First-principles data

We ran r2SCAN meta-GGA on the Ni_i defect in cubic O3Y2 (space group Ia-3) (minimum-energy geometry along the jump path) (remark: not checked against measurements) and found that its minimum principal component of the elastic dipole tensor for q = 0 (positive = expansive) is 7.9 eV, its intermediate principal elastic dipole component, charge 0 (sign convention: positive = expansive) is 10.5 eV and its largest principal value of the elastic dipole tensor in charge state 0 (positive for lattice expansion) is 12.1 eV.
We ran HSE06 hybrid DFT on a nearest-neighbor C_O–Hf_Al pair in sapphire (Al2O3) (lowest-energy configuration for each charge state) (remark: not checked against measurements) and found that its lowest principal value of the defect elastic dipole, q = -1, Fermi energy at the valence-band maximum (expansion positive) is 18.7 eV, its P2 (principal elastic dipole components ordered P1 ≤ P2 ≤ P3, positive = expansive), q = -1, EF = E_VBM is 32.2 eV and its highest principal component of the elastic dipole tensor, P_max (charge state -1, Fermi level at the valence band maximum, positive for expansion of the host) is 34.2 eV.
When Zr on Si's site next to interstitial Li in alpha-quartz SiO2 (space group P3221) (in its lowest form at each charge) is calculated with HSE06 hybrid DFT (remark: not checked against measurements), the lowest principal value of the defect elastic dipole, q = +1, Fermi energy at the valence-band maximum (expansion positive) is 0.1 eV, the P2 (principal elastic dipole components ordered P1 ≤ P2 ≤ P3, positive = expansive), q = +1, EF = E_VBM is 1.5 eV and the highest principal component of the elastic dipole tensor, P_max (charge state +1, Fermi level at the valence band maximum, positive for expansion of the host) is 11.2 eV.
When a nearest-neighbor C_Si–Sc_Si pair in 4H-CSi (lowest-energy configuration for each charge state) is calculated with DD-r2SCAN (remark: not checked against measurements), the lowest principal value of the defect elastic dipole, q = +1, Fermi energy at the valence-band maximum (expansion positive) is -6.7 eV, the P2 (principal elastic dipole components ordered P1 ≤ P2 ≤ P3, positive = expansive), q = +1, EF = E_VBM is -0.4 eV and the highest principal component of the elastic dipole tensor, P_max (charge state +1, Fermi level at the valence band maximum, positive for expansion of the host) is 6.5 eV.
When a nearest-neighbor Ga_Si–Sb_Si pair in diamond cubic Si (space group Fd-3m) (lowest-energy configuration for each charge state) is calculated with r2SCAN meta-GGA, the minimum principal component of the elastic dipole tensor for q = 0 (positive = expansive) is 8.4 eV, the intermediate principal elastic dipole component, charge 0 (sign convention: positive = expansive) is 8.7 eV and the largest principal value of the elastic dipole tensor in charge state 0 (positive for lattice expansion) is 8.7 eV.
When Mg on Ga's site next to Mn on Ga's site in wurtzite GaN (space group P63mc) (in its lowest form at each charge) is calculated with DD-r2SCAN (remark: not checked against measurements), the lowest principal value of the defect elastic dipole, q = -1, Fermi energy at the valence-band maximum (expansion positive) is 2.8 eV, the P2 (principal elastic dipole components ordered P1 ≤ P2 ≤ P3, positive = expansive), q = -1, EF = E_VBM is 7.3 eV and the highest principal component of the elastic dipole tensor, P_max (charge state -1, Fermi level at the valence band maximum, positive for expansion of the host) is 8.2 eV.
We ran DD-r2SCAN on a nearest-neighbor La_Ca–Va_F pair in CaF2 (space group Fm-3m) (lowest-energy configuration for each charge state) (remark: the supercell may bias an open shell's anisotropy; not checked against measurements) and found that its lowest principal value of the defect elastic dipole, q = +1, Fermi energy at the valence-band maximum (expansion positive) is 5.6 eV, its P2 (principal elastic dipole components ordered P1 ≤ P2 ≤ P3, positive = expansive), q = +1, EF = E_VBM is 6.5 eV and its highest principal component of the elastic dipole tensor, P_max (charge state +1, Fermi level at the valence band maximum, positive for expansion of the host) is 6.5 eV.